First-principles data

We ran hybrid DFT (HSE06) on TlSe-type In0.5Ga0.5Se (+0.8% uniaxial strain parallel to [110]) and found that its calculated band gap is 0.3 eV.
When tetragonal TaPd6Al (P4/mmm, No. 123) (+2% uniaxial strain parallel to [001]) is calculated with hybrid DFT (HSE06), the calculated band gap is 0.0 eV.
We ran MACE-MPA-0 (machine-learned potential) on CoNi2Pt3Al6 (Pm) (remark: without LO-TO splitting) and found that its highest zone-center phonon is 364 cm-1.
We ran hybrid DFT (HSE06) on tetragonal Sc2Ag2Cu2MgIn (P-4m2, No. 115) (in the Sc2Ag2Cu2InGa lattice) and found that its bulk modulus is 103 GPa.